ordered W0.5Mo0.5S0.75Se1.25 (space group #156), 6 GPa by PBE+D3(BJ) => lowest Γ-point phonon frequency excluding acoustic modes (imaginary reported as negative) 28.62 1/cm, mean electronic dielectric constant ε∞ 14.66